Calculated properties

Compound; Case; Method; Remark; Ga 1s binding energy shift in the initial-state approximation, relative to the Ga mean in the pristine film [eV]; Initial-state gallium 1s core-electron binding energy minus that of the same atom without the defect [eV]
amorphous-phase Ga2O3; "Ga atom (bonded to 5 O; 2.51 Å from the defect) at interstitial H (charge +1; as a hydroxyl; nearest metals Ga at 2.3 Å, Ga at 2.4 Å, Ga at 2.4 Å, Ga at 2.5 Å and Ga at 2.9 Å)"; r2SCAN; "not checked against measurements; a learned potential made the glass; without the cell's charged background, about 0.2 eV higher per unit of positive charge; with the core hole its sign may differ"; -0.02; 0.32
amorphous multicomponent oxide with In, Ga and Zn cations in a mole ratio of 1:4:1; "Ga atom (bonded to 5 O; 3.91 Å from the defect) at an O vacancy holding two H (charge +2; as one H on metal and a hydroxyl; the missing O was bonded to 1 In, 1 Ga and 2 Zn; nearest metals Zn at 1.9 Å, Zn at 2.0 Å, Ga at 2.2 Å, In at 2.4 Å and Ga at 3.5 Å)"; r2SCAN; "not checked against measurements; a learned potential made the glass; the structure isn't a minimum in HSE06; without the cell's charged background, about 0.2 eV higher per unit of positive charge; with the core hole its sign may differ"; 0.06; 0.19
amorphous InGaO_x (In/Ga = 3/1); "Ga atom (bonded to 4 O; 3.95 Å from the defect) at interstitial H (charge +1; as a hydroxyl; nearest metals Ga at 2.4 Å, In at 2.6 Å, In at 2.7 Å, In at 3.4 Å and In at 3.6 Å)"; r2SCAN; "not checked against measurements; a learned potential made the glass; without the cell's charged background, about 0.2 eV higher per unit of positive charge; with the core hole its sign may differ"; 0.30; 0.10
amorphous multicomponent oxide with In, Ga and Zn cations in a mole ratio of 1:3:6; "Ga atom (bonded to 4 O; 3.55 Å from the defect) at interstitial H (charge +1; as a hydroxyl; nearest metals Ga at 2.2 Å, Zn at 2.3 Å, Zn at 2.3 Å, Zn at 2.7 Å and Zn at 2.8 Å)"; r2SCAN; "not checked against measurements; a learned potential made the glass; includes a lasting rearrangement of the glass; without the cell's charged background, about 0.2 eV higher per unit of positive charge; with the core hole its sign may differ"; 0.20; -0.14
a-InGaZnO4 (cooling rate 3 K/ps); "Ga atom (bonded to 4 O; 2.32 Å from the defect) at an O vacancy holding two H (charge 0; as two H on metals; the missing O was bonded to 2 In and 2 Zn; nearest metals In at 2.0 Å, Zn at 2.0 Å, Zn at 2.2 Å, In at 2.7 Å and Ga at 3.3 Å)"; r2SCAN; "not checked against measurements; a learned potential made the glass; with the core hole its sign may differ"; 0.20; 0.29
amorphous InGaO_x (In/Ga = 1/5); "Ga atom (bonded to 4 O and 1 H; to 5 O without the defect; 1.78 Å from the defect) at an O vacancy holding one H (charge +1; as H on metal; the missing O was bonded to 3 Ga; nearest metals Ga at 1.7 Å, Ga at 2.1 Å, Ga at 2.2 Å, Ga at 3.4 Å and Ga at 3.6 Å)"; r2SCAN; "not checked against measurements; a learned potential made the glass; the structure isn't a minimum in HSE06; without the cell's charged background, about 0.2 eV higher per unit of positive charge; with the core hole its sign may differ"; 0.65; 0.62
amorphous GaZnO_x (Ga/Zn = 1/1); "Ga atom (bonded to 4 O; 2.69 Å from the defect) at interstitial H (charge -1; as H on metal; nearest metals Zn at 1.6 Å, Zn at 1.6 Å, Ga at 2.7 Å, Ga at 3.0 Å and Ga at 3.4 Å)"; r2SCAN; "not checked against measurements; a learned potential made the glass; usually not the lowest form at this charge; includes a lasting rearrangement of the glass; without the cell's charged background, about 0.2 eV higher per unit of positive charge; with the core hole its sign may differ"; -0.02; -0.07
amorphous multicomponent oxide with In, Ga and Zn cations in a mole ratio of 2:3:1; "Ga atom (bonded to 4 O; 1.84 Å from the defect) at an O vacancy with one H 5.5 Å away (charge +1; as H on metal; the missing O was bonded to 1 In and 2 Ga; the metals nearest to the vacant site are Ga at 1.8 Å, Ga at 2.1 Å, In at 2.3 Å, Ga at 2.8 Å and Ga at 3.3 Å)"; r2SCAN; "not checked against measurements; a learned potential made the glass; without the cell's charged background, about 0.2 eV higher per unit of positive charge; with the core hole its sign may differ"; 0.12; 0.34
amorphous InGaO_x (In/Ga = 1/1); "Ga atom (bonded to 5 O; to 4 O without the defect; 2.49 Å from the defect) at interstitial H (charge +1; as a hydroxyl; nearest metals Ga at 2.5 Å, In at 2.6 Å, Ga at 2.6 Å, Ga at 2.7 Å and In at 2.8 Å)"; r2SCAN; "not checked against measurements; a learned potential made the glass; includes a lasting rearrangement of the glass; without the cell's charged background, about 0.2 eV higher per unit of positive charge; with the core hole its sign may differ"; -0.07; -0.06
amorphous multicomponent oxide with In, Ga and Zn cations in a mole ratio of 1:2:1; "Ga atom (bonded to 4 O; 2.60 Å from the defect) at an O vacancy holding two H (charge 0; as two H on metals; the missing O was bonded to 2 Ga and 1 Zn; nearest metals Zn at 1.7 Å, Ga at 1.9 Å, Ga at 2.1 Å, Ga at 3.1 Å and Zn at 3.3 Å)"; r2SCAN; "not checked against measurements; a learned potential made the glass; with the core hole its sign may differ"; -0.24; -0.07
amorphous Ga-Zn oxide (Ga:Zn = 5:1); "Ga atom (bonded to 4 O; 3.47 Å from the defect) at an O vacancy (charge 0; the missing O was bonded to 3 Ga; nearest metals Ga at 1.2 Å, Ga at 1.7 Å, Ga at 2.6 Å, Ga at 3.1 Å and Ga at 3.1 Å)"; r2SCAN; "not checked against measurements; a learned potential made the glass; includes a lasting rearrangement of the glass; with the core hole its sign may differ"; -0.56; 0.00
amorphous In-Ga oxide (In:Ga = 2:1); "Ga atom (bonded to 5 O; 1.85 Å from the defect) at an O vacancy (charge 0; the missing O was bonded to 2 In and 2 Ga; nearest metals In at 1.8 Å, Ga at 1.8 Å, In at 2.1 Å, Ga at 2.3 Å and Ga at 3.7 Å)"; r2SCAN; "not checked against measurements; a learned potential made the glass; with the core hole its sign may differ"; 0.05; 0.26
amorphous multicomponent oxide with In, Ga and Zn cations in a mole ratio of 3:2:1; "Ga atom (with a share of the trapped electrons; neighbours O at 1.88, 1.91 and 1.93 Å; nearest metal In at 2.96 Å; 1.59 Å from the defect) at an O vacancy (charge 0; the missing O was bonded to 3 In and 1 Ga; nearest metals Ga at 1.6 Å, In at 2.0 Å, In at 2.6 Å, In at 2.6 Å and In at 3.6 Å)"; r2SCAN; "not checked against measurements; a learned potential made the glass; with the core hole its sign may differ"; -0.09; 0.18
amorphous In-Ga-Zn oxide (In:Ga:Zn = 10:1:1); "Ga atom (with a share of the trapped electrons; neighbours O at 1.84, 1.88 and 1.91 Å; nearest metal In at 2.86 Å; 1.61 Å from the defect) at an O vacancy with one H 2.7 Å away (charge -1; as H on metal; the missing O was bonded to 3 In; the metals nearest to the vacant site are Ga at 1.6 Å, In at 2.1 Å, In at 2.1 Å, In at 2.2 Å and In at 3.9 Å)"; r2SCAN; "not checked against measurements; a learned potential made the glass; it may ionize in a larger cell; metals trap two of the electrons, and in HSE06 such forms are almost never as stable as charge +1; without the cell's charged background, about 0.2 eV higher per unit of positive charge; with the core hole its sign may differ"; 0.26; 0.34
amorphous InGaO_x (In/Ga = 1/2); "Ga atom (bonded to 5 O; 3.07 Å from the defect) at interstitial H (charge -1; as H on metal; nearest metals Ga at 1.6 Å, Ga at 2.2 Å, Ga at 2.6 Å, In at 2.8 Å and Ga at 3.1 Å)"; r2SCAN; "not checked against measurements; a learned potential made the glass; usually not the lowest form at this charge; without the cell's charged background, about 0.2 eV higher per unit of positive charge; with the core hole its sign may differ"; 0.20; 0.01
amorphous Ga-Zn oxide (Ga:Zn = 1:2); "Ga atom (bonded to 4 O; 2.42 Å from the defect) at interstitial H (charge +1; as a hydroxyl; nearest metals Ga at 2.4 Å, Zn at 2.4 Å, Zn at 2.5 Å, Zn at 2.9 Å and Zn at 3.0 Å)"; r2SCAN; "not checked against measurements; a learned potential made the glass; includes a lasting rearrangement of the glass; without the cell's charged background, about 0.2 eV higher per unit of positive charge; with the core hole its sign may differ"; 0.44; 0.28